Simulation summary

one-shot HSE06 on r²SCAN+rVV10 orbitals and geometries predicts that a Pca2_1 Hf0.5Zr0.5O2 (101) slab in vacuum (8 cation layers) (polar axis c, Hf and Zr in alternate planes, at +3% biaxial strain, with 1 × (OH⁻ added on the positive face and H⁺ added on the negative face) per 39 Å² cell) (remark: not checked against measurements; sensitive to the arrangement of H) has a change in ionisation energy from the bare film (from the bulk band edge, mean of both faces) of 0.24 eV.

transition-state theory on optB88-vdW//r²SCAN+rVV10 predicts that SnCl4 adsorbed on dried amorphous SiO2, with strained, exposed Si and 1.4 free OH per nm² (1.45 nm² cell, gas at 10 Pa) (remark: not checked against measurements; one patch of a glass that a learned potential made; the slab has a lower form) has a log10 of the equilibrium fractional coverage by the intact molecule, ignoring reactions (250 °C) of -4.8.